We ran hybrid DFT (HSE06) on oxygen-site nitrogen (NO) (3-fold site) in lanthanum lead tin oxide (La<sub>2</sub>PbSnO<sub>6</sub>) (space group R3, No. 146) (sublattice concentration 1/24) and found that its calculated largest gap near E<sub>F</sub> is 2.148 eV, its calculated gap between the highest occupied and lowest unoccupied levels is 1.264 eV, its total magnetization of the cell is 1 μB and its largest atomic spin magnetic moment is 0.424 μB.
We ran DFT (r2SCAN) on phosphorus-site lead (PbP) in a sheet of LiAlP<sub>2</sub>S<sub>6</sub> (sublattice concentration 1/8) and found that its E<sub>vac</sub> − E<sub>CBM</sub> is 6.20 eV.
When barium strontium germanide (Ba<sub>2</sub>SrGe<sub>6</sub>) (space group Immm, No. 71) is calculated with PET-OMat-S (machine-learned potential), the minimum optical phonon frequency ω<sub>min</sub> at the Γ point (imaginary modes negative) is 43.11 cm^-1.
When the Sr-Mg-La-In compound SrMgLaIn (space group F-43m, No. 216) is calculated with hybrid DFT (HSE06) (remark: doubtful: it includes the strain energy of another functional's geometry), the ΔE<sub>f</sub> is -0.35 eV/atom.